First-principles data

Calculations on a Re atom occupying a Zr lattice site in zircon (ZrSiO4) with r²SCAN (remark: the spin is unsure) yield a number of singly occupied orbitals in the -3 charge state of 0.0, a μ_Re in the PAW sphere at defect charge state q = +2 of 0.78 μB, a μ_Re in the PAW sphere at defect charge state q = +1 of 1.64 μB, a μ_Re in the PAW sphere at defect charge state q = 0 of 2.53 μB, a μ_Re in the PAW sphere at defect charge state q = -1 of 1.74 μB and a μ_Re in the PAW sphere at defect charge state q = -2 of 0.95 μB.
Calculations on an interstitial Mn atom in In3AlAs4 (#215) (atomically ordered alloy) with r2SCAN+rVV10 (remark: a lower state may be missing) yield a number of singly occupied orbitals in the +2 charge state of 5 and a μ_Mn in the PAW sphere at defect charge state q = +2 of 4.16 μB.